Task: estimate the r2SCAN+rVV10 result for orthorhombic K₂AsH [Cmcm] (remark: without LO-TO splitting).
Answer: highest optical phonon frequency at Γ 2003 1/cm